Calculated properties

We ran r2SCAN+rVV10 on AgY₃SiSe₇ [R3] and found that its formation energy is -1.4 eV/atom.
We ran r2SCAN0 on Bi₈Ag₇CsF₃₂ [I4/mmm] and found that its formation energy is -2.2 eV/atom.
We ran r2SCAN on Sn₈HfSc₃ [C222] and found that its formation energy is -0.4 eV/atom.
We ran r2SCAN on Sr7Pd17 [P-43m] and found that its formation energy is -0.6 eV/atom.
We ran r2SCAN on Hf₄Ta₂PbB₈Bi [Imm2] and found that its formation energy is -0.8 eV/atom.
We ran r2SCANh on La₇Ca₁₆Sb₈AsO₄₈ [P1] and found that its formation energy is -2.8 eV/atom.
When InMgY₃CaSe₈ [Pmc2₁] is calculated with r2SCAN+rVV10, the formation energy is -1.8 eV/atom.
We ran r2SCAN on Zn₃TeO₆ [Ia3̄] and found that its formation energy is -1.4 eV/atom.
When ordered Cs₀.₅Rb₀.₅SnP [P3m1] is calculated with r2SCAN, the formation energy is -0.4 eV/atom.
We ran r2SCAN on Al₃ZnGeN₅ [C222₁] and found that its formation energy is -1.1 eV/atom.
We ran r2SCAN on Nb₅TaC₆ [P6₃/mcm] and found that its formation energy is -0.6 eV/atom.
We ran r2SCAN on Pt₁₅Rh₄Ti₁₃N₆ [Pm3̄m] and found that its formation energy is -1.1 eV/atom.